| formula | symmetry | case | method | remark | highest Γ-point phonon frequency [1/cm] |
|---|---|---|---|---|---|
| orthorhombic TaNb5 | Cmmm | keeping the TaMo5 lattice | DFT-r2SCAN | without LO-TO splitting | 241 |
| tetragonal LiHg2BSe4 | I-4 | -1.5% isotropic strain within the (001) plane | PBE0 | without LO-TO splitting | 597 |
| rhombohedral Pb5S2Se3 | R-3m | - | PET-OMAD-S (machine-learned potential) | without LO-TO splitting | 211 |
| orthorhombic CsSnH | Ama2 | - | PET-OMAD-S (machine-learned potential) | without LO-TO splitting | 1489 |
| CdAs2 | I4122 | -2.4% uniaxial strain along [110] | DFT-PBEsol | without LO-TO splitting | 255 |
| trigonal Ga3PSb2 | P3m1 | +4.5% shear deformation between [0001] and [11-20] | DFT-r2SCAN | without LO-TO splitting | 345 |
| tetragonal Cu4Si | I4/m | - | PET-MAD-S 1.6 (machine-learned potential) | without LO-TO splitting | 274 |
| CsMg2Cd2P3 | R-3m | - | DFT-HSE06 | without LO-TO splitting | 383 |
| rock-salt ZrN | Fm-3m | - | DFT-r2SCAN | without LO-TO splitting | 488 |
| cubic Mo6RuNi | Pm-3 | - | DFT-HSE06 | without LO-TO splitting | 250 |
| tetragonal AuBr | I41/amd | - | DFT-PBEsol | without LO-TO splitting | 243 |
| orthorhombic Ta3Ti2W | Cmmm | - | PET-MAD-S 1.6 (machine-learned potential) | without LO-TO splitting | 212 |
| orthorhombic BaSrO4 | Cmmm | - | MACE-MPA-0 (machine-learned potential) | without LO-TO splitting | 915 |
| InGa2BP4 | R3m | +1% biaxial strain in the (0001) plane, other dimensions held | PET-OMat-S (machine-learned potential) | without LO-TO splitting | 701 |
| hexagonal WHfS4 | P-6m2 | - | r2SCAN+D3(BJ) | without LO-TO splitting | 417 |
| tetragonal Mg2Pd | I4/mmm | keeping the Ti2Pd lattice | optB86b-vdW | without LO-TO splitting | 352 |
| hexagonal Cu3Sn | P63/mmc | - | DFT-r2SCAN | without LO-TO splitting | 224 |
| Zr6Cr3CuIr2 | Cmmm | - | DFT-PBEsol | without LO-TO splitting | 235 |
| CuAlSn2O6 | R3 | at 4 GPa | DFT-r2SCAN | without LO-TO splitting | 696 |
| orthorhombic CsCuSe | Cmcm | under uniaxial strain of +1.2% in the [100] direction | MACE-MPA-0+D3(BJ) (machine-learned potential) | without LO-TO splitting | 324 |
| tetragonal NaHgSbS4 | I-4 | - | DFT (LDA) | without LO-TO splitting | 363 |
| Ti2AlN | P63/mmc | - | CHGNet 0.3.0 (machine-learned potential) | without LO-TO splitting | 541 |
| monoclinic Ge5Si3 | Cm | -2% isotropic strain within the (010) plane | Tersoff (force field) | without LO-TO splitting | 464 |
| rhombohedral Cs3Au3P2 | R-3m | - | rev-vdW-DF2 | without LO-TO splitting | 306 |